Calculated properties

Crystal, System, Functional, Remark, Result
InGaZnO₄ (amorphous), "In atom (bonded to 4 O at 2.02 to 2.18 Å), defect-free, quenched sample 4", LAK on r2SCAN geometries, "such values missed their lab check, which had only other elements; a learned potential made the glass", ¹¹⁵In C_Q -144 MHz
amorphous In-Ga-Zn oxide (In:Ga:Zn = 2:3:1), "In atom (bonded to 5 O at 2.09 to 2.36 Å), defect-free, quenched sample 1", r2SCAN with semicore states, "such values missed their lab check, which had only other elements; a learned potential made the glass", ¹¹⁵In C_Q 177 MHz
non-crystalline In–Ga–Zn oxide with [In]:[Ga]:[Zn] = 2:1:1, "In atom (bonded to 4 O at 2.04 to 2.11 Å), defect-free, quenched sample 6", HSE06 on r2SCAN geometries, "such values missed their lab check, which had only other elements; a learned potential made the glass", ¹¹⁵In C_Q 113 MHz
non-crystalline In–Ga–Zn oxide with [In]:[Ga]:[Zn] = 1:2:1, "In atom (bonded to 6 O; 3.46 Å from the defect) at an O vacancy holding one H (charge +1; as H on metal; the missing O was bonded to 1 Ga and 3 Zn; nearest metals Zn at 1.7 Å, Zn at 1.9 Å, Zn at 2.1 Å, Ga at 2.7 Å and In at 3.5 Å)", HSE06 on r2SCAN geometries, "such values missed their lab check, which had only other elements; a learned potential made the glass", ¹¹⁵In C_Q 133 MHz
non-crystalline In–Ga–Zn oxide with [In]:[Ga]:[Zn] = 3:1:1, "In atom (bonded to 6 O at 2.08 to 2.30 Å), defect-free, quenched sample 3", r2SCAN meta-GGA, "such values missed their lab check, which had only other elements; a learned potential made the glass", ¹¹⁵In C_Q -189 MHz; asymmetry parameter η of the electric field gradient tensor 0.44
non-crystalline In–Ga–Zn oxide with [In]:[Ga]:[Zn] = 2:2:1, "In atom (bonded to 5 O at 2.06 to 2.23 Å), defect-free, quenched sample 3", r2SCAN meta-GGA, "such values missed their lab check, which had only other elements; a learned potential made the glass", ¹¹⁵In C_Q 163 MHz; asymmetry parameter η of the electric field gradient tensor 0.89
amorphous In-Ga-Zn oxide (In:Ga:Zn = 3:1:2), "In atom (bonded to 6 O at 2.08 to 2.37 Å), defect-free, quenched sample 2", r2SCAN with semicore states, "such values missed their lab check, which had only other elements; a learned potential made the glass", ¹¹⁵In C_Q 186 MHz
non-crystalline In–Ga–Zn oxide with [In]:[Ga]:[Zn] = 5:1:3, "In atom (bonded to 5 O at 2.03 to 2.28 Å), defect-free, quenched sample 3", HSE06 on r2SCAN geometries, "such values missed their lab check, which had only other elements; a learned potential made the glass", ¹¹⁵In C_Q 189 MHz
amorphous In-Zn oxide (In:Zn = 2:1), "In atom (bonded to 5 O and 1 H; to 5 O without the defect; 2.10 Å from the defect) at interstitial H (charge -1; as H on metal; nearest metals Zn at 1.6 Å, In at 2.1 Å, In at 3.1 Å, In at 3.6 Å and Zn at 3.6 Å)", r2SCAN meta-GGA, "such values missed their lab check, which had only other elements; a learned potential made the glass; usually not the lowest form at this charge", ¹¹⁵In C_Q -203 MHz; asymmetry parameter η of the electric field gradient tensor 0.73
amorphous In-Ga-Zn oxide (In:Ga:Zn = 10:1:1), "In atom (bonded to 6 O at 2.15 to 2.26 Å), defect-free, quenched sample 3", HSE06 on r2SCAN geometries, "such values missed their lab check, which had only other elements; a learned potential made the glass", ¹¹⁵In C_Q -140 MHz
amorphous In-Ga-Zn oxide (In:Ga:Zn = 2:1:2), "In atom (bonded to 5 O at 2.11 to 2.33 Å), defect-free, quenched sample 1", r2SCAN meta-GGA, "such values missed their lab check, which had only other elements; a learned potential made the glass", ¹¹⁵In C_Q 160 MHz; asymmetry parameter η of the electric field gradient tensor 0.46
non-crystalline In–Ga–Zn oxide with [In]:[Ga]:[Zn] = 4:1:1, "In atom (bonded to 5 O; 2.90 Å from the defect) at an O vacancy holding two H (charge +2; as one H on metal and a hydroxyl; the missing O was bonded to 4 In; nearest metals In at 2.1 Å, In at 2.2 Å, In at 2.3 Å, In at 2.7 Å and In at 3.6 Å)", LAK on r2SCAN geometries, "such values missed their lab check, which had only other elements; a learned potential made the glass; includes a lasting rearrangement of the glass; the sign means little, as η is near 1", ¹¹⁵In C_Q 284 MHz
amorphous In-Zn-O with In:Zn = 5:1, "In atom (bonded to 6 O; to 5 O without the defect; 3.02 Å from the defect) at an O vacancy (charge +2; the missing O was bonded to 2 In and 1 Zn; nearest metals In at 1.9 Å, Zn at 2.0 Å, In at 2.2 Å, In at 3.0 Å and In at 3.2 Å)", r2SCAN meta-GGA, "such values missed their lab check, which had only other elements; a learned potential made the glass; the structure isn't a minimum in HSE06; the sign means little, as η is near 1", ¹¹⁵In C_Q -213 MHz; asymmetry parameter η of the electric field gradient tensor 0.99
non-crystalline In–Ga–Zn oxide with [In]:[Ga]:[Zn] = 4:2:3, "In atom (bonded to 5 O; to 6 O without the defect; 3.64 Å from the defect) at interstitial H (charge -1; as H on metal; nearest metals In at 1.8 Å, In at 2.1 Å, Zn at 2.5 Å, Ga at 2.5 Å and Zn at 3.2 Å)", r2SCAN meta-GGA, "such values missed their lab check, which had only other elements; a learned potential made the glass; usually not the lowest form at this charge", ¹¹⁵In C_Q 210 MHz; asymmetry parameter η of the electric field gradient tensor 0.42
amorphous In-Ga-Zn oxide (In:Ga:Zn = 1:3:6), "In atom (bonded to 6 O; to 5 O without the defect; 2.80 Å from the defect) at interstitial H (charge -1; as a hydroxyl; nearest metals Zn at 2.4 Å, Zn at 2.7 Å, In at 2.7 Å, In at 2.7 Å and In at 2.8 Å)", r2SCAN meta-GGA, "such values missed their lab check, which had only other elements; a learned potential made the glass; metals trap two of the electrons, and in HSE06 such forms are almost never as stable as charge +1; includes a lasting rearrangement of the glass", ¹¹⁵In C_Q -151 MHz; asymmetry parameter η of the electric field gradient tensor 0.25
amorphous In-Ga-O with In:Ga = 3:1, "In atom (bonded to 5 O at 2.07 to 2.23 Å), defect-free, quenched sample 4", r2SCAN with semicore states, "such values missed their lab check, which had only other elements; a learned potential made the glass", ¹¹⁵In C_Q 143 MHz